At the r2SCAN meta-GGA level, TiMg6O8 [Fm-3m] shows a median optical excitation energy of 10.01 eV.
At the rSCAN level, InGaCuPt [F-43m] shows a DOS near E_F (about ±0.2 eV) of 0.231 states/eV per atom and a mean Fermi velocity ⟨v_F⟩ of 11.46 10⁵ m/s.
According to r2SCAN meta-GGA, Ga3AlNSb3 [R3m] has a DOS near E_F (about ±0.2 eV) of 0.129 states/eV per atom.
According to r2SCAN meta-GGA, Sn3Fe3Cr2 [Pmmm] has a DOS near E_F (about ±0.2 eV) of 0.550 states/eV per atom, a spin polarization around the Fermi energy of -4.01 % and a max. atomic spin moment m_s of 2.809 μ_B.